Calculated properties

Fr3CsCuBr3 (Amm2); r2SCAN; density ρ 4.456 g/cm3; average nearest-neighbor distance ⟨d_NN⟩ 3.687 Å; a 5.255 Å; b-axis length 14.84 Å; lattice constant c 10.56 Å; average distance d_avg from Fr to the 6 nearest atoms 3.727 Å
AuGaSe2O8 (C2/m); r2SCAN; density ρ 5.035 g/cm3; average nearest-neighbor distance ⟨d_NN⟩ 1.704 Å; a 8.504 Å; b-axis length 5.375 Å; lattice constant c 8.100 Å; lattice angle β of the conventional cell 100.1 deg
HfCuNi (I4mm); r2SCAN; density ρ 11.59 g/cm3; average nearest-neighbor distance ⟨d_NN⟩ 2.635 Å; a 3.260 Å; lattice constant c 8.106 Å; average nearest-neighbor distance at the 10-coordinate Cu site 2.682 Å
sodium zinc arsenate (I-4); r2SCAN; density ρ 3.631 g/cm3; average nearest-neighbor distance ⟨d_NN⟩ 1.824 Å; a 5.239 Å; lattice constant c 7.574 Å; average nearest-neighbor distance at the 4-coordinate Zn site 1.960 Å
Zr3WSi2 (Fmm2); r2SCAN; density ρ 8.008 g/cm3; average nearest-neighbor distance ⟨d_NN⟩ 2.685 Å; a 5.214 Å; b-axis length 8.861 Å; lattice constant c 9.222 Å; average nearest-neighbor distance at the 15-coordinate Zr site 3.123 Å
MoVW2 (F-43m); r2SCAN; density ρ 14.10 g/cm3; average nearest-neighbor distance ⟨d_NN⟩ 2.700 Å; a 6.236 Å; average nearest-neighbor distance at the 8-coordinate Mo site 2.700 Å
In2GaP2As (C2); HSE06; density ρ 4.897 g/cm3; average nearest-neighbor distance ⟨d_NN⟩ 2.458 Å; a 17.43 Å; b-axis length 5.834 Å; lattice constant c 5.817 Å; lattice angle β of the conventional cell 90.14 deg
MoTaW4 (Cmmm); r2SCAN; density ρ 17.36 g/cm3; average nearest-neighbor distance ⟨d_NN⟩ 2.746 Å; a 4.507 Å; b-axis length 9.558 Å; lattice constant c 4.496 Å; average nearest-neighbor distance at the 8-coordinate Mo site 2.767 Å
Ba3SrLi3AgAs4 (Cm); PBEsol; density ρ 5.011 g/cm3; average nearest-neighbor distance ⟨d_NN⟩ 2.860 Å; a 18.83 Å; b-axis length 4.552 Å; lattice constant c 7.894 Å; lattice angle β of the conventional cell 114.7 deg
TiNbTaC3 (Imm2); PBEsol; density ρ 9.305 g/cm3; average nearest-neighbor distance ⟨d_NN⟩ 2.182 Å; a 3.112 Å; b-axis length 4.397 Å; lattice constant c 9.331 Å; average nearest-neighbor distance at the 6-coordinate Nb site 2.212 Å
Co2AlGa2 (P-3m1); r2SCAN; density ρ 7.093 g/cm3; average nearest-neighbor distance ⟨d_NN⟩ 2.403 Å; a 3.991 Å; lattice constant c 4.824 Å; average nearest-neighbor distance at the 11-coordinate Ga site 2.646 Å
LaSc5O9 (Cm); HSE06; density ρ 4.697 g/cm3; average nearest-neighbor distance ⟨d_NN⟩ 2.093 Å; a 13.77 Å; b-axis length 3.261 Å; lattice constant c 8.161 Å; lattice angle β of the conventional cell 101.5 deg